Computed values

## C (Fd-3m), compression ∥ [110], all other σij = 0
DFT-r2SCAN results
d(C–C) of the most stretched bond at a compressive strain of 22%: 1.525 Å
d(C–C) of the most stretched bond at a compressive strain of 22.8%: 1.527 Å
d(C–C) of the most stretched bond at a compressive strain of 24%: 1.534 Å
d(C–C) of the most stretched bond at a compressive strain of 24.5%: 1.537 Å
d(C–C) of the most stretched bond at a compressive strain of 25%: 1.547 Å
d(C–C) of the most stretched bond at a compressive strain of 26%: 1.599 Å